First-principles data

formula	symmetry	system	method	remark	¹⁷⁷Hf isotropic hyperfine parameter a_iso [MHz]	dipolar ¹⁷⁷Hf hyperfine coupling constant T (A∥ = a_iso + 2T) [MHz]
o-hafnia	Pca21, orthorhombic	(Zr_Hf + Zr_Hf) complex, charge -1, spin 1/2, about C1 symmetry, nucleus: Hf with 7 O at 2.04 to 2.27 Å, 3.52 Å from the atom with the most spin	DFT-HSE06	hardly checked against measurements for such a metal; the electron may be partly the host's own; the isotropic part lacks core polarization	11.5	0.33